Simulation summary

[r2SCAN] Co3Pd (space group Immm): unit cell dimension a = 3.653 Å, b-axis length = 3.657 Å, c-axis length = 7.198 Å, mass per unit volume = 9.782 g cm⁻³, average nearest-neighbor distance = 2.564 Å, average distance between Pd and its 12 nearest neighbours = 2.571 Å